DFT results

Q: What does r2SCAN meta-GGA give for Sc$_{5}$TaCo$_{6}$ (Immm, #71)?
A: The DOS(E$_{F}$) is 0.32 per eV per atom.

Task: estimate the r2SCAN meta-GGA result for NiRh$_{3}$Zn$_{4}$ (P4/mmm, #123).
Answer: DOS(E$_{F}$) 0.42 per eV per atom

Q: What does r2SCAN+rVV10 give for Sn2SbAs (R3m)?
A: The DOS(E$_{F}$) is 0.40 per eV per atom.

Task: estimate the r2SCAN meta-GGA result for Hf3ZrMn2 (P4/mmm).
Answer: DOS(E$_{F}$) 0.82 per eV per atom

Task: estimate the r2SCAN meta-GGA result for Mg$_{3}$Pd$_{2}$Ga (P4/mmm, #123).
Answer: DOS(E$_{F}$) 0.30 per eV per atom

Task: estimate the r2SCAN meta-GGA result for ScPtZn$_{3}$ (P2$_{1}$/m, #11).
Answer: DOS(E$_{F}$) 0.23 per eV per atom

Task: estimate the r2SCAN+U result for FeO6SnSr2 (P4/mmm, No. 123).
Answer: DOS(E$_{F}$) 0.14 per eV per atom

Task: estimate the r2SCAN meta-GGA result for Ag$_{2}$Nb$_{3}$AsS$_{6}$ (Amm2, #38).
Answer: DOS(E$_{F}$) 0.58 per eV per atom

Task: estimate the r2SCAN meta-GGA result for Ni$_{3}$GeAs (Pmmn, #59).
Answer: DOS(E$_{F}$) 0.51 per eV per atom

Q: What does r2SCAN meta-GGA give for LaIr$_{2}$Si$_{4}$ (Pnma, #62)?
A: The DOS(E$_{F}$) is 0.20 per eV per atom.

Task: estimate the r2SCAN meta-GGA result for Ti$_{4}$Rh$_{2}$N (Fd$\bar{3}$m, #227).
Answer: DOS(E$_{F}$) 1.03 per eV per atom

Task: estimate the r2SCAN meta-GGA result for CrRh$_{4}$AuGa$_{2}$ (P4/mmm, #123).
Answer: DOS(E$_{F}$) 0.36 per eV per atom

Q: What does r2SCAN meta-GGA give for YMnAl$_{11}$ (C2/m, #12)?
A: The DOS(E$_{F}$) is 0.40 per eV per atom.

Task: estimate the r2SCAN meta-GGA result for V$_{4}$Zn$_{5}$ (I4/mmm, #139).
Answer: DOS(E$_{F}$) 0.55 per eV per atom

Task: estimate the r2SCAN meta-GGA result for MgRhPtGa (F$\bar{4}$3m, #216).
Answer: DOS(E$_{F}$) 0.50 per eV per atom

Task: estimate the r2SCAN meta-GGA result for YSc$_{2}$Ag$_{4}$Si$_{4}$ (Immm, #71).
Answer: DOS(E$_{F}$) 0.23 per eV per atom

Q: What does r2SCAN meta-GGA give for BaZnIn$_{2}$Sn (Imm2, #44)?
A: The DOS(E$_{F}$) is 0.27 per eV per atom.

Task: estimate the r2SCAN+U result for AgNiPdF6 (P42nm).
Answer: DOS(E$_{F}$) 0.18 per eV per atom

Task: estimate the r2SCAN meta-GGA result for Fe$_{5}$Ga$_{2}$Al (I4/mmm, #139).
Answer: DOS(E$_{F}$) 0.56 per eV per atom

Q: What does r2SCAN meta-GGA give for ScMgHf (P4/nmm, #129)?
A: The DOS(E$_{F}$) is 0.71 per eV per atom.

Q: What does r2SCAN meta-GGA give for ThCu$_{4}$Au (F$\bar{4}$3m, #216)?
A: The DOS(E$_{F}$) is 0.51 per eV per atom.

Q: What does r2SCAN meta-GGA give for Mo5Fe (Cmmm)?
A: The DOS(E$_{F}$) is 0.64 per eV per atom.

Q: What does r2SCAN meta-GGA give for LaYCo (Cm)?
A: The DOS(E$_{F}$) is 0.76 per eV per atom.

Task: estimate the r2SCAN meta-GGA result for Cu2Ge2Tb (I4/mmm, No. 139).
Answer: DOS(E$_{F}$) 0.23 per eV per atom

Q: What does r2SCAN meta-GGA give for TbAuGe (P6$_{3}$mc, #186)?
A: The DOS(E$_{F}$) is 0.13 per eV per atom.

Q: What does r2SCAN meta-GGA give for Ti$_{3}$TaGe$_{2}$C$_{2}$ (P3m1, #156)?
A: The DOS(E$_{F}$) is 0.40 per eV per atom.

Task: estimate the r2SCAN meta-GGA result for Ti3Fe5B2 (P4/mbm).
Answer: DOS(E$_{F}$) 0.49 per eV per atom

Q: What does r2SCAN meta-GGA give for Ag$_{3}$PtF$_{8}$ (C222, #21)?
A: The DOS(E$_{F}$) is 0.47 per eV per atom.

Task: estimate the r2SCAN meta-GGA result for YSi3 (I4/mmm).
Answer: DOS(E$_{F}$) 0.34 per eV per atom

Task: estimate the r2SCAN meta-GGA result for Ba2Zn5Ge3 (Ibam).
Answer: DOS(E$_{F}$) 0.30 per eV per atom

Task: estimate the r2SCAN meta-GGA result for LaIrSi (P2$_{1}$/c, #14).
Answer: DOS(E$_{F}$) 0.35 per eV per atom

Task: estimate the r2SCAN meta-GGA result for AgAu$_{5}$Al$_{2}$ (Immm, #71).
Answer: DOS(E$_{F}$) 0.29 per eV per atom